{"compound": "FeNi₂ intermetallic", "system": "slab model of the (001) surface, thickness ~9 Å, Mn replacing the outermost Fe atoms", "method": "DFT-HSE06", "theoretical bandgap [eV]": 0.00}
{"compound": "TaW6", "space_group": "R-3", "system": "(10-10) surface, 6.8 Å film", "method": "DFT-r2SCAN", "theoretical bandgap [eV]": 0.00}
{"compound": "CaIr2SiGe", "space_group": "P4/nmm", "system": "(100) surface, 8.3 Å film", "method": "DFT-HSE06", "theoretical bandgap [eV]": 0.00}
{"compound": "CoRu₃Ni₃ intermetallic", "space_group": "Imm2", "method": "HISS", "theoretical bandgap [eV]": 0.00}
{"compound": "Ba₂AuSb (barium gold antimonide)", "space_group": "Fm3̄m", "system": "(110) slab, film 5.7 angstroms in thickness", "method": "GW (G₀W₀@PBEsol)", "theoretical bandgap [eV]": 1.30}
{"compound": "ErMnO3", "space_group": "Pnma", "system": "(001) surface, 5.2 Å film", "measured": "bulk ErMnO3 (hexagonal, P63cm): band gap = 1.6 eV (approximate value)", "method": "DFT-PBEsol", "theoretical bandgap [eV]": 0.00}
{"compound": "YScTa₂Ir₄Sb₂P₂", "space_group": "Pm", "method": "DFT-r2SCAN", "theoretical bandgap [eV]": 0.69}
{"compound": "BeZnS₂ (beryllium zinc sulfide)", "space_group": "I4̄2d", "system": "(110) slab, film 5.4 angstroms in thickness", "method": "DFT-PBEsol", "theoretical bandgap [eV]": 2.41}
{"compound": "InSbTe₃", "space_group": "Pnma", "system": "atomically thin sheet, 3L", "method": "HSE06+D3(BJ)", "theoretical bandgap [eV]": 0.94}
{"compound": "Bi₂ScAlO₆ (bismuth scandium aluminum oxide)", "space_group": "R3", "method": "DFT (LDA)", "theoretical bandgap [eV]": 2.89}
{"compound": "Sr₂ZrMnO₆ (strontium zirconium manganese oxide)", "space_group": "Fm3̄m", "method": "DD-RSH-CAM", "remark": "not the ground state", "theoretical bandgap [eV]": 3.84}
{"compound": "ordered BaSe₀.₅Te₀.₅(100)", "space_group": "Pmmn", "system": "film 11.9 angstroms in thickness", "method": "HSEsol", "theoretical bandgap [eV]": 2.10}